Task: estimate the mBEEF result for tetragonal Rb2PBr5 (I4mm, #107) (remark: doubtful: it includes the strain energy of another functional's geometry).
Answer: formation energy -1.23 eV per atom

Q: What does PBEsol+U give for CaInVF6 (P312)?
A: The theoretical energy gap between occupied and unoccupied states is 2.174 eV.

Q: What does HSE06 give for tetragonal Sc5As4S (I4/m, #87)?
A: The theoretical band-gap energy is 0.00 eV.

Q: What does MACE-MPA-0 (machine-learned potential) give for neutral V_Au (site 7 of 7) in triclinic SrPtAu11 (P-1, #2) (pure-element reservoirs, 26-atom supercell)?
A: The E_f is 0.33 eV.

Task: estimate the r2SCAN+rVV10 result for cubic Ni2SnS4 (Fd-3m, #227).
Answer: atomic volume 17.9 Å³ per atom

Task: estimate the TASK result for tetragonal FeCo4 (I4/m, #87).
Answer: electronic density of states near the Fermi level (within about 0.2 eV) 0.732 states/eV per atom, degree of spin polarisation around EF -68.12 % and maximum spin magnetic moment on a single atom 3.051 μ_B

Q: What does r2SCAN+D3(BJ)+SOC give for trigonal MgZrPd (P31m, #157) (remark: doubtful: the average over energy may be far from the value at the Fermi level itself, and can even change the other way)?
A: The electronic density of states near the Fermi level (within about 0.4 eV) is 0.791 states/eV per atom.

Task: estimate the HSE03 result for the (001) surface of monoclinic Sc3Zn4Al2 (C2/m, #12) (21.8 Å thick layer).
Answer: electron work function 3.78 eV